DFT-r2SCAN run on CaBAsO5 (P3121) finished: volume per atom = 11.6 A^3/atom